formula & symmetry & system & method & remark & work function φ [eV] \\
\hline
half-Heusler MnNiSb (110) & F-43m & t_film = 8.2 Å & LDA & - & 4.4 \\
Mg2HfPt3 & P-3m1 & (10-10) surface, 3.9 Å film & r²SCAN & doubtful & 3.7 \\